Relaxed structures from a DFT study of Cu on Ga's site at the Ga core of the 30° Shockley partial in GaP (F-43m)

They can include metastable forms and reference structures, such as a clean host or a free molecule. Learned potentials proposed many of the starting structures, and made any amorphous part.

The defect in the dipole's cell (CuGa287P288, charge +3, net moment 1 μB), relaxed in r2SCAN:
576
Lattice="20.6184 -18.908 0.9328 19.5518 18.908 -0.8187 0 0 15.4207" pbc="T T T"
P 12.014 9.04 -0.335
Ga 27.621 9.824 -0.272
P 16.532 5.899 -0.167
Ga 25.43 6.69 -0.175
P 18.736 9.038 -0.157
P 25.408 9.039 -0.193
Ga 14.255 9.825 -0.23
P 14.277 12.201 -0.223
Ga 16.598 3.541 -0.095
Ga 23.275 3.537 -0.058
P 23.221 5.893 -0.125
Ga 18.761 6.678 -0.132
Ga 20.962 9.82 -0.149
P 20.965 12.179 -0.128
Ga 16.522 12.974 -0.145
Ga 23.186 12.963 -0.15
P 16.579 15.341 -0.079
P 23.208 15.321 -0.086
P 21.068 2.745 -0.039
Ga 18.827 16.137 -0.044
P 12.474 -0.442 0.147
P 18.98 -0.396 0.087
P 25.639 -0.405 0.124
Ga 14.63 0.397 0.066
Ga 21.194 0.389 0.083
Ga 27.809 0.429 0.059
P 16.891 -3.537 0.213
P 23.597 -3.547 0.233
Ga 19.108 -2.753 0.189
Ga 12.496 -2.807 0.28
Ga 25.823 -2.764 0.274
P 28.165 -6.683 0.408
Ga 10.316 -6.055 0.447
P 30.418 -3.473 0.421
Ga 30.401 -5.872 0.501
P 10.347 -3.743 0.454
P 8.072 -6.743 0.568
Ga 5.862 -2.791 0.68
Ga 32.689 -2.769 0.757
P 5.902 -0.414 0.813
Ga 3.754 0.424 0.911
P 32.944 -0.389 1.027
P 39.605 -0.4 1.028
Ga 37.401 0.411 1.061
P 4.059 2.771 1.143
Ga 6.331 3.537 1.216
P 6.385 5.899 1.321
Ga 33.214 3.646 1.37
P 33.212 5.979 1.45
Ga 30.954 0.642 1.474
Ga 8.639 6.649 1.508
P 9.212 -0.603 1.613
P 10.987 2.694 1.629
P 30.985 2.925 1.59
Ga 28.754 6.733 1.63
P 28.748 9.074 1.641
Ga 10.892 9.839 1.57
Ga 13.214 3.527 1.743
P 13.162 5.89 1.667
Ga 15.398 6.678 1.744
P 15.382 9.044 1.711
Ga 24.294 9.819 1.743
Ga 26.583 3.571 1.804
P 19.882 5.893 1.806
P 26.554 5.921 1.75
Ga 22.102 6.678 1.8
P 22.076 9.035 1.777
Ga 17.618 9.822 1.765
P 17.632 12.187 1.784
P 24.292 12.173 1.762
Ga 19.865 12.971 1.808
P 17.726 2.75 1.858
P 24.397 2.751 1.881
Ga 19.945 3.535 1.875
P 19.913 15.334 1.875
Ga 22.143 16.132 1.867
P 15.659 -0.397 2.046
P 22.325 -0.403 2.029
P 28.987 -0.386 2.044
Ga 11.305 0.371 1.999
Ga 17.87 0.395 2.014
Ga 24.523 0.397 2.024
P 18.011 -16.134 2.085
Ga 20.244 -15.337 2.066
P 20.238 -3.54 2.126
Ga 15.783 -2.754 2.142
Ga 22.459 -2.761 2.14
P 20.3 -12.978 2.152
Ga 15.883 -12.16 2.2
Ga 22.535 -12.195 2.17
P 15.874 -9.812 2.236
P 22.553 -9.832 2.205
Ga 18.098 -9.033 2.199
P 18.072 -6.678 2.191
P 24.783 -6.689 2.237
Ga 20.296 -5.898 2.183
P 13.577 -3.557 2.224
P 26.988 -3.537 2.236
Ga 24.79 -9.056 2.255
Ga 13.616 -5.914 2.262
Ga 27.019 -5.911 2.311
Ga 9.189 -2.89 2.305
Ga 29.228 -2.756 2.295
P 29.278 -9.875 2.404
Ga 11.419 -9.062 2.366
P 11.406 -6.718 2.396
P 31.528 -6.682 2.459
Ga 6.956 -5.961 2.508
Ga 33.778 -5.927 2.632
P 6.973 -3.611 2.555
Ga 7.209 0.388 2.624
P 33.825 -3.549 2.691
Ga 36.091 -2.777 2.786
P 2.721 -0.407 2.84
Ga 0.527 0.409 2.88
P 36.261 -0.402 2.97
Ga 34.094 0.463 2.99
P 7.499 2.705 3.132
P 34.252 2.808 3.279
Ga 32.109 6.736 3.404
Ga 9.78 3.437 3.483
Ga 29.847 3.656 3.545
P 9.774 5.828 3.466
P 29.882 5.983 3.544
P 12.014 9.035 3.522
Ga 12.012 6.653 3.57
Ga 14.255 9.819 3.627
Ga 27.629 9.84 3.581
P 14.276 12.192 3.637
P 14.352 2.742 3.714
P 27.7 2.788 3.744
P 16.526 5.893 3.689
P 23.225 5.898 3.731
Ga 18.757 6.677 3.724
Ga 25.433 6.697 3.681
P 18.736 9.038 3.697
P 25.414 9.048 3.663
Ga 20.964 9.823 3.707
P 20.975 12.185 3.726
Ga 16.519 12.968 3.711
Ga 23.201 12.973 3.704
P 21.075 2.748 3.816
Ga 16.587 3.532 3.764
Ga 23.279 3.544 3.798
P 16.571 15.336 3.778
P 23.252 15.337 3.766
Ga 18.815 16.131 3.812
P 19.011 -0.398 3.94
Ga 14.479 0.393 3.943
Ga 21.212 0.393 3.94
Ga 27.841 0.451 3.941
P 21.334 -16.136 3.987
Ga 16.934 -15.32 4.029
Ga 23.577 -15.341 4.009
Ga 19.119 -2.755 4.045
P 12.235 -0.417 4.043
P 25.668 -0.405 3.971
P 16.969 -12.965 4.114
P 23.642 -12.981 4.101
Ga 19.199 -12.181 4.087
P 19.205 -9.822 4.124
Ga 21.436 -9.043 4.129
P 21.418 -6.682 4.118
Ga 16.958 -5.9 4.12
Ga 23.649 -5.908 4.15
P 16.906 -3.544 4.066
P 23.6 -3.544 4.088
Ga 12.442 -2.769 4.139
Ga 25.829 -2.768 4.132
Ga 25.886 -12.208 4.171
P 25.914 -9.84 4.196
Ga 14.765 -9.041 4.176
P 14.742 -6.69 4.173
P 12.549 -9.837 4.258
Ga 28.157 -9.067 4.306
P 28.165 -6.684 4.264
Ga 10.261 -5.895 4.311
P 10.223 -3.507 4.324
P 30.422 -3.482 4.285
P 8.062 -6.718 4.424
Ga 30.404 -5.883 4.358
Ga 5.934 -2.792 4.529
Ga 32.696 -2.779 4.616
P 6.179 -0.425 4.625
Ga 3.933 0.396 4.734
P 32.943 -0.394 4.894
P 39.562 -0.405 4.888
Ga 37.374 0.416 4.925
P 4.089 2.758 4.989
Ga 6.349 3.526 5.056
Ga 33.219 3.656 5.245
P 6.394 5.893 5.165
P 33.214 5.985 5.318
Ga 30.976 0.644 5.418
Ga 8.644 6.65 5.356
Ga 10.893 9.839 5.425
P 10.945 2.67 5.51
P 30.993 2.927 5.469
P 13.15 5.874 5.528
Ga 28.755 6.735 5.49
P 28.749 9.074 5.491
Ga 13.194 3.504 5.608
P 26.555 5.919 5.605
Ga 15.39 6.668 5.601
P 15.379 9.036 5.568
P 22.075 9.033 5.632
Ga 17.616 9.818 5.62
Ga 24.292 9.816 5.599
P 17.633 12.184 5.638
P 24.287 12.168 5.622
P 24.399 2.749 5.736
P 17.729 2.75 5.709
Ga 19.947 3.537 5.727
Ga 26.582 3.571 5.673
P 19.883 5.893 5.66
Ga 22.101 6.678 5.655
Ga 19.866 12.971 5.659
P 19.917 15.334 5.722
Ga 22.148 16.137 5.708
P 15.676 -0.402 5.845
Ga 17.879 0.396 5.837
P 18.004 -16.132 5.941
Ga 20.238 -15.332 5.922
P 22.336 -0.401 5.886
P 28.997 -0.387 5.918
Ga 24.54 0.396 5.881
P 20.296 -12.974 6.007
Ga 22.53 -12.188 6.026
Ga 20.297 -5.897 6.041
P 13.579 -3.563 6.046
P 20.241 -3.539 5.986
Ga 15.783 -2.758 5.981
Ga 22.463 -2.76 5.998
Ga 11.179 0.363 6.048
Ga 15.887 -12.158 6.06
P 15.875 -9.81 6.097
P 22.552 -9.827 6.06
Ga 24.79 -9.054 6.112
Ga 18.099 -9.031 6.058
P 18.072 -6.676 6.051
P 24.784 -6.687 6.093
Ga 13.62 -5.918 6.101
P 26.99 -3.537 6.095
Ga 11.421 -9.068 6.186
P 11.409 -6.725 6.186
Ga 27.021 -5.913 6.169
Ga 29.23 -2.764 6.16
P 29.279 -9.875 6.257
P 31.529 -6.683 6.318
Ga 6.95 -5.972 6.377
P 6.95 -3.626 6.45
Ga 9.158 -2.887 6.373
Ga 33.779 -5.928 6.49
P 33.826 -3.55 6.552
Ga 36.092 -2.779 6.646
P 2.749 -0.399 6.631
Ga 0.547 0.41 6.69
Ga 7.082 0.406 6.676
P 36.259 -0.405 6.837
Ga 34.093 0.463 6.878
P 7.463 2.734 7.008
P 9.156 -0.597 7.059
P 34.255 2.806 7.144
P 9.766 5.842 7.324
Ga 32.103 6.759 7.269
Ga 9.758 3.459 7.351
Ga 29.851 3.66 7.431
P 29.881 5.988 7.405
Ga 12.009 6.658 7.427
P 12.013 9.04 7.379
Ga 27.623 9.822 7.438
P 16.532 5.899 7.544
Ga 25.43 6.689 7.539
P 25.409 9.038 7.518
Ga 14.256 9.821 7.483
P 14.279 12.195 7.494
P 14.375 2.742 7.567
P 27.703 2.787 7.607
Ga 16.597 3.542 7.615
P 23.222 5.893 7.585
Ga 18.76 6.679 7.578
P 18.736 9.038 7.553
Ga 20.962 9.82 7.562
P 20.965 12.18 7.583
Ga 16.524 12.97 7.566
Ga 23.186 12.963 7.56
P 16.583 15.337 7.632
P 23.208 15.321 7.624
P 21.07 2.745 7.67
Ga 23.276 3.538 7.656
Ga 18.83 16.136 7.665
P 21.34 -16.136 7.833
P 18.983 -0.394 7.796
P 25.675 -0.404 7.829
Ga 14.629 0.397 7.776
Ga 21.198 0.39 7.794
Ga 27.847 0.449 7.823
Ga 16.936 -15.32 7.89
Ga 23.585 -15.343 7.852
P 23.645 -12.983 7.947
Ga 19.2 -12.181 7.945
P 16.892 -3.536 7.922
P 23.604 -3.543 7.944
Ga 19.109 -2.751 7.899
P 12.474 -0.442 7.857
P 16.971 -12.965 7.972
Ga 25.891 -12.216 8.02
P 19.208 -9.823 7.98
P 25.916 -9.845 8.049
Ga 14.757 -9.031 8.033
Ga 21.437 -9.042 7.986
P 14.729 -6.679 8.031
P 21.421 -6.682 7.974
Ga 16.95 -5.894 7.976
Ga 23.651 -5.907 8.006
Ga 12.495 -2.807 7.99
Ga 25.832 -2.767 7.993
P 12.532 -9.805 8.116
P 28.165 -6.685 8.121
P 30.422 -3.48 8.147
Ga 28.158 -9.069 8.161
Ga 10.316 -6.056 8.157
Ga 30.403 -5.88 8.216
P 10.347 -3.743 8.164
P 8.073 -6.745 8.278
Ga 5.862 -2.791 8.39
Ga 32.697 -2.773 8.477
P 5.902 -0.414 8.523
Ga 3.754 0.424 8.62
P 39.618 -0.401 8.731
P 32.943 -0.394 8.769
Ga 37.42 0.414 8.772
P 4.06 2.771 8.853
Ga 6.332 3.538 8.926
P 6.385 5.9 9.032
Ga 33.218 3.648 9.114
P 33.214 5.981 9.17
Ga 8.64 6.651 9.219
P 9.211 -0.602 9.324
P 10.987 2.695 9.34
P 30.993 2.929 9.345
Ga 10.891 9.843 9.284
Ga 30.989 0.643 9.368
P 13.162 5.89 9.378
Ga 28.754 6.733 9.355
P 15.383 9.043 9.424
P 28.748 9.074 9.353
Ga 13.214 3.527 9.454
Ga 26.586 3.568 9.54
P 19.883 5.893 9.516
P 26.554 5.918 9.461
Ga 15.398 6.677 9.455
Ga 22.102 6.678 9.511
P 22.076 9.035 9.487
Ga 17.618 9.822 9.476
Ga 24.294 9.82 9.453
P 17.633 12.187 9.496
P 24.291 12.174 9.472
Ga 19.865 12.972 9.518
P 17.726 2.75 9.568
P 24.399 2.749 9.59
Ga 19.945 3.536 9.585
P 19.913 15.334 9.586
Ga 22.143 16.132 9.577
P 22.337 -0.401 9.732
Ga 11.304 0.372 9.71
Ga 17.87 0.396 9.722
Ga 24.541 0.395 9.738
P 18.013 -16.132 9.797
Ga 20.246 -15.335 9.775
P 20.24 -3.539 9.835
P 15.659 -0.397 9.756
P 28.989 -0.381 9.792
P 20.301 -12.976 9.862
Ga 15.885 -12.158 9.916
Ga 22.536 -12.194 9.88
P 15.875 -9.81 9.947
P 22.554 -9.831 9.916
Ga 18.099 -9.031 9.91
P 18.073 -6.676 9.901
P 24.784 -6.687 9.948
Ga 20.297 -5.897 9.893
P 13.577 -3.557 9.935
Ga 15.783 -2.754 9.852
Ga 22.462 -2.759 9.851
Ga 24.791 -9.055 9.966
Ga 13.616 -5.914 9.972
Ga 27.02 -5.907 10.025
P 26.991 -3.534 9.953
Ga 9.189 -2.889 10.015
Ga 29.232 -2.753 10.026
P 29.278 -9.873 10.116
Ga 11.419 -9.063 10.078
P 11.407 -6.719 10.106
P 31.527 -6.675 10.178
Ga 6.956 -5.961 10.217
Ga 33.778 -5.922 10.346
P 6.972 -3.61 10.265
Ga 7.208 0.388 10.334
P 33.828 -3.546 10.409
Ga 36.095 -2.775 10.496
P 2.723 -0.407 10.55
Ga 0.53 0.409 10.59
P 36.3 -0.405 10.67
Ga 34.134 0.438 10.749
P 7.499 2.706 10.842
P 34.262 2.8 11.007
Ga 32.102 6.733 11.126
Ga 9.78 3.438 11.193
P 9.774 5.829 11.177
P 12.014 9.037 11.233
Ga 29.868 3.641 11.332
P 29.878 5.978 11.263
Ga 12.012 6.654 11.281
Ga 14.255 9.821 11.339
Ga 27.627 9.843 11.291
P 14.276 12.196 11.349
P 14.353 2.742 11.424
P 16.527 5.893 11.4
P 23.225 5.897 11.44
Ga 18.757 6.677 11.434
Ga 25.434 6.696 11.393
P 18.737 9.038 11.408
P 25.414 9.048 11.372
Ga 20.965 9.823 11.417
P 20.975 12.186 11.437
Ga 16.519 12.971 11.422
Ga 23.201 12.974 11.415
P 21.075 2.747 11.524
P 27.705 2.779 11.46
Ga 16.588 3.532 11.474
Ga 23.28 3.541 11.509
P 16.571 15.337 11.49
P 23.251 15.337 11.477
Ga 18.814 16.132 11.523
P 19.012 -0.399 11.646
Ga 21.215 0.392 11.644
P 21.335 -16.135 11.696
Ga 16.93 -15.32 11.745
Ga 23.578 -15.34 11.719
P 25.673 -0.398 11.683
Ga 14.48 0.392 11.653
Ga 27.865 0.437 11.73
P 16.973 -12.964 11.827
P 23.643 -12.98 11.811
Ga 19.2 -12.18 11.799
P 19.206 -9.822 11.834
Ga 21.436 -9.042 11.84
P 21.418 -6.681 11.829
Ga 16.958 -5.901 11.83
P 16.906 -3.544 11.776
P 23.599 -3.543 11.798
Ga 12.443 -2.769 11.849
Ga 19.119 -2.756 11.754
Ga 25.826 -2.757 11.848
P 12.235 -0.417 11.753
Ga 25.887 -12.206 11.882
P 25.916 -9.837 11.907
Ga 14.764 -9.042 11.888
P 14.741 -6.691 11.884
Ga 23.649 -5.906 11.861
P 12.548 -9.838 11.97
Ga 28.158 -9.061 12.017
P 28.168 -6.676 11.976
Ga 10.26 -5.894 12.021
P 10.223 -3.507 12.034
P 30.43 -3.454 12.01
P 8.062 -6.715 12.134
Ga 30.403 -5.855 12.074
Ga 5.933 -2.792 12.24
Ga 32.706 -2.7 12.318
P 6.177 -0.424 12.336
Ga 3.93 0.397 12.446
P 39.572 -0.406 12.599
P 32.911 -0.327 12.573
Ga 37.384 0.411 12.64
P 4.088 2.759 12.7
Ga 6.349 3.526 12.767
P 6.395 5.894 12.876
Ga 33.165 3.628 12.963
P 33.209 5.972 13.03
Cu 30.981 0.573 13.129
Ga 8.644 6.652 13.066
Ga 10.893 9.845 13.135
P 10.946 2.67 13.22
P 30.994 2.812 13.176
P 13.151 5.873 13.237
Ga 28.752 6.74 13.199
P 28.746 9.08 13.202
Ga 13.195 3.504 13.318
P 26.554 5.919 13.315
Ga 15.391 6.668 13.311
P 15.38 9.037 13.278
P 22.075 9.033 13.343
Ga 17.616 9.819 13.331
Ga 24.292 9.816 13.308
P 17.633 12.185 13.349
P 24.286 12.169 13.332
P 17.73 2.75 13.419
P 24.397 2.749 13.446
Ga 19.948 3.535 13.437
Ga 26.585 3.567 13.382
P 19.884 5.892 13.37
Ga 22.102 6.677 13.365
Ga 19.866 12.972 13.37
P 19.916 15.335 13.434
Ga 22.147 16.137 13.42
Ga 17.881 0.395 13.546
Ga 20.239 -15.333 13.633
P 15.677 -0.402 13.554
P 22.326 -0.403 13.594
Ga 24.53 0.393 13.585
P 18.009 -16.133 13.653
P 20.299 -12.974 13.718
Ga 22.532 -12.187 13.737
P 20.238 -3.541 13.696
Ga 15.784 -2.759 13.691
Ga 22.459 -2.761 13.707
P 29.04 -0.314 13.659
Ga 15.881 -12.167 13.771
P 15.872 -9.815 13.808
P 22.553 -9.826 13.771
Ga 24.791 -9.052 13.823
Ga 18.098 -9.035 13.768
P 18.07 -6.679 13.761
P 24.785 -6.683 13.803
Ga 13.62 -5.918 13.811
Ga 20.295 -5.9 13.751
P 13.579 -3.562 13.756
P 26.992 -3.525 13.803
Ga 11.179 0.363 13.759
Ga 11.42 -9.067 13.896
P 11.409 -6.723 13.896
Ga 27.022 -5.902 13.878
Ga 29.22 -2.684 13.865
P 29.28 -9.872 13.967
P 31.529 -6.675 14.025
Ga 6.95 -5.971 14.088
Ga 9.158 -2.886 14.083
Ga 33.775 -5.91 14.194
P 6.95 -3.625 14.16
P 33.823 -3.529 14.251
P 2.747 -0.399 14.346
Ga 36.089 -2.766 14.355
Ga 0.543 0.409 14.406
Ga 7.081 0.406 14.387
P 36.258 -0.398 14.547
Ga 34.071 0.444 14.513
P 7.462 2.734 14.719
P 9.156 -0.596 14.769
P 34.259 2.791 14.842
P 9.766 5.842 15.034
Ga 32.095 6.757 14.97
Ga 9.758 3.459 15.062
Ga 29.869 3.643 15.061
P 29.877 5.983 15.106
Ga 12.009 6.658 15.136
P 14.375 2.741 15.277
P 27.707 2.785 15.311
P 21.34 -16.136 15.545
Ga 16.927 -15.325 15.597
Ga 23.584 -15.344 15.564
P 16.972 -12.969 15.681
P 23.645 -12.983 15.658
Ga 19.199 -12.183 15.655
Ga 25.891 -12.216 15.731
P 19.207 -9.825 15.69
Ga 14.756 -9.034 15.743
Ga 21.436 -9.044 15.696
P 14.728 -6.68 15.741
P 21.418 -6.684 15.684
Ga 16.949 -5.895 15.687
Ga 23.648 -5.909 15.716
P 12.53 -9.805 15.825
P 25.916 -9.844 15.759
Ga 28.158 -9.068 15.87
